Simulation summary

HSE06+SOC predicts that electrons in GaAlO2 in R-3m has a 900 K Seebeck coefficient when doped to 1e+18 carriers per cubic centimeter of 55 μV K⁻¹, a 900 K Seebeck coefficient when doped to 1e+19 carriers per cubic centimeter of 39 μV K⁻¹, a 900 K Seebeck coefficient when doped to 1e+20 carriers per cubic centimeter of -128 μV K⁻¹ and a 900 K Seebeck coefficient when doped to 1e+21 carriers per cubic centimeter of -112 μV K⁻¹. r²SCAN and HSE06 gives LiPr2OsO6 in P21/c a ν of the strongest IR band of 308 cm-1, a band strength A of the most intense IR absorption of 1098 km/mol, a total intensity of the IR-active modes of 9041 km/mol and an ωLO,max of 689 cm-1. r2SCAN predicts that trigonal SrSnTeO6 in P312, no. 149 (remark: signs depend on the cell's orientation) has a Pockels coefficient r22 of -0.11 pm/V and a Pockels coefficient r41 of 0.02 pm/V. r²SCAN+rVV10 and r²SCAN gives defect chalcopyrite mercury indium selenide a ν of the strongest IR band of 195 cm-1, a band strength A of the most intense IR absorption of 467 km/mol, a total intensity of the IR-active modes of 1253 km/mol and an ωLO,max of 231 cm-1. r2SCAN predicts that Nb2CS MAX phase has a mean on-site force constant Φii of Nb of 210 N/m, a mean on-site force constant Φii of C of 229 N/m and a mean on-site force constant Φii of S of 156 N/m. HSE06+SOC gives holes in rhombohedral Li7NbO6 (lithium niobium oxide) in R3, no. 146 a 600 K Seebeck coefficient when doped to 1e+18 carriers per cubic centimeter of 748 μV K⁻¹, a 600 K Seebeck coefficient when doped to 1e+19 carriers per cubic centimeter of 550 μV K⁻¹, a 600 K Seebeck coefficient when doped to 1e+20 carriers per cubic centimeter of 356 μV K⁻¹ and a 600 K Seebeck coefficient when doped to 1e+21 carriers per cubic centimeter of 187 μV K⁻¹. PBEsol+SOC predicts that Y2Au3GaAl4 in P-4m2 has a temperature coefficient of resistivity at 300 K of 0.36 % per K, a ρ(77 K) of 4.0 μΩ cm, a ρ_wire (8 nm, 300 K, best of three axes) of 32 μΩ cm, an electronic mean free path λ at T = 300 K weighted by contribution to the current of 7.7 nm, a Drude relaxation time at 300 K of 10 fs and a carrier thermal conductivity at 300 K according to the Wiedemann–Franz law of 34 W/(m K). r2SCAN predicts that tetragonal YScO2S in P4mm, no. 99 has an rms atomic displacement of yttrium per Cartesian direction at 0 K of 0.037 Å, an rms atomic displacement of scandium per Cartesian direction at 0 K of 0.040 Å, an rms atomic displacement of oxygen per Cartesian direction at 0 K of 0.054 Å and an rms atomic displacement of sulfur per Cartesian direction at 0 K of 0.055 Å. HSE06+SOC predicts that electrons in tetragonal Cu4HfS4 (copper hafnium sulfide) in I-42m, no. 121 has a 900 K Seebeck coefficient when doped to 1e+18 carriers per cubic centimeter of -674 μV K⁻¹, a 900 K Seebeck coefficient when doped to 1e+19 carriers per cubic centimeter of -476 μV K⁻¹, a 900 K Seebeck coefficient when doped to 1e+20 carriers per cubic centimeter of -283 μV K⁻¹ and a 900 K Seebeck coefficient when doped to 1e+21 carriers per cubic centimeter of -127 μV K⁻¹. r2SCAN predicts that monoclinic Tb3Si2S8I in C2/c, no. 15 has an rms atomic displacement of terbium per Cartesian direction at 298 K of 0.101 Å, an rms atomic displacement of silicon per Cartesian direction at 298 K of 0.088 Å, an rms atomic displacement of sulfur per Cartesian direction at 298 K of 0.100 Å and an rms atomic displacement of iodine per Cartesian direction at 298 K of 0.131 Å. r2SCAN gives NiGaS2 in I212121 (at 300 K) an ω at 50% κph accumulation (100 nm grains) of 68 cm-1 and an ω at 90% κph accumulation (100 nm grains) of 134 cm-1. r²SCAN+U predicts that FeVF6 in R-3 has a magnetization M of 0.38 μ_B/atom.